Formula, Space group, System, Functional, Remark, Result
HfZr3N2, P-3m1, -, r²SCAN, -, a-axis lattice constant 6.541 Å; lattice constant c 5.236 Å
tetragonal CdP4Si2Zn, "I-4, #82", "Hg incorporated on the Zn sublattice, 1 in 5", r²SCAN, -, a-axis lattice constant 5.554 Å; lattice constant c 10.52 Å; average of the 4 shortest interatomic distances from the doping site 2.542 Å; relative change in mean atomic volume 1.118 %
rhombohedral CGe6Si7, "R3, #146", "Al incorporated on the Si sublattice (site 3 of 3), 1 in 14", r²SCAN, -, a-axis lattice constant 10.03 Å; lattice constant c 9.348 Å; average of the 4 shortest interatomic distances from the doping site 2.426 Å; relative change in mean atomic volume 0.670 %
Zr2TiNbN4, P-6m2, -, r²SCAN, -, a-axis lattice constant 3.066 Å; lattice constant c 10.85 Å; mass density 7.129 g/cm^3; average nearest-neighbor distance 2.205 Å; min. internuclear distance 2.172 Å
full-Heusler AlCo2Mn, -, "Rh incorporated on the Co sublattice, 1 in 16", GGA-PBEsol, -, a-axis lattice constant 5.649 Å; average of the 8 shortest interatomic distances from the doping site 2.497 Å; relative change in mean atomic volume 1.297 %
Sr3Fe3Si2NbO14, P321, "B substituting for Si, 1 in 6", r²SCAN, not the ground state, a-axis lattice constant 8.275 Å; lattice constant c 5.129 Å; average of the 4 shortest interatomic distances from the doping site 1.500 Å; relative change in mean atomic volume -1.238 %
CdI2-type SiS2, P-3m1, "Mn substituting for Si, 1 in 9", r²SCAN+rVV10, -, a-axis lattice constant 3.286 Å; lattice constant c 5.859 Å; average of the 6 shortest interatomic distances from the doping site 2.339 Å; relative change in mean atomic volume 0.103 %
orthorhombic BiGePt2, "Pbcm, #57", -, r²SCAN, -, a-axis lattice constant 8.091 Å; b-axis length 7.148 Å; lattice constant c 5.525 Å; mass density 13.96 g/cm^3; average nearest-neighbor distance 2.616 Å; min. internuclear distance 2.537 Å
trigonal Hf2Se10TaZr2, "P-3m1, #164", -, r²SCAN+D3(BJ), -, a-axis lattice constant 3.715 Å; lattice constant c 30.96 Å
YRuIrSi2, I-4m2, "Pd substituting for Ru, 11.1% Pd", r²SCAN, -, a-axis lattice constant 4.105 Å; lattice constant c 9.771 Å; average of the 4 shortest interatomic distances from the doping site 2.458 Å; relative change in mean atomic volume 0.095 %
cubic lithium magnesium nitride (LiMgN), "F-43m, #216", "Pb incorporated on the Li sublattice, 1 in 16", r²SCAN, -, a-axis lattice constant 5.057 Å; average of the 4 shortest interatomic distances from the doping site 2.469 Å; relative change in mean atomic volume 6.082 %
Ag5Cu3, Pmm2, "Li substituting for Cu (site 2 of 2), 1 in 12", GGA-PBEsol, -, a-axis lattice constant 2.822 Å; b-axis length 5.685 Å; lattice constant c 7.353 Å; average of the 12 shortest interatomic distances from the doping site 2.699 Å; relative change in mean atomic volume 0.140 %
L12 MnNi3, Pm-3m, "Ga substituting for Ni, 1 in 24", r²SCAN, -, a-axis lattice constant 3.560 Å; average of the 12 shortest interatomic distances from the doping site 2.544 Å; relative change in mean atomic volume 0.986 %
trigonal HfSe8TiZr2, "P3m1, #156", "In incorporated on the Zr sublattice (site 1 of 2), 1 in 8", r²SCAN+D3(BJ), -, a-axis lattice constant 3.728 Å; lattice constant c 24.35 Å; average of the 6 shortest interatomic distances from the doping site 2.731 Å; relative change in mean atomic volume -0.530 %
monoclinic Pb3Se2Sn3Te4, "C2/m, #12", -, r²SCAN, -, a-axis lattice constant 19.61 Å; b-axis length 4.470 Å; lattice constant c 9.008 Å; conventional unit-cell parameter β 103.9 degrees
hexagonal gallium telluride, "P63/mmc, #194", "Ir incorporated on the Te sublattice, 1 in 16", r²SCAN+D3(BJ), -, a-axis lattice constant 4.059 Å; lattice constant c 16.29 Å; average of the 3 shortest interatomic distances from the doping site 2.379 Å; relative change in mean atomic volume -4.669 %